DFT results

[PBEsol on HSE06 geometries] aluminum nitride, (Li_Al + Ca_Al) complex, charge -2, spin 1/2, about Cs symmetry, nucleus: N with 4 Al at 1.86 to 1.92 Å, 2.81 Å from the atom with the most spin, mean of 2 alike: isotropic ¹⁴N hfcc = 1.75 MHz, dipolar hyperfine coupling T of ¹⁴N (A∥ = A_iso + 2T) = 2.02 MHz, C_Q(¹⁴N) = -0.31 MHz, net spin within the atom's Voronoi cell = 0.035 electrons